DFT results

| Compound | System | Functional | Nearest Cu neighbour distance from the Mg solute [angstrom] | Bader charge of the Mg solute [e] | Voronoi volume V_V of solute Mg [Å³] |
|---|---|---|---|---|---|
| Mg at the Σ9 (114)[1-10] symmetric tilt grain boundary in fcc Cu | most stable site, one solute atom per 1.08 nm² | DFT-r2SCAN | 2.61 | 1.59 | 13.6 |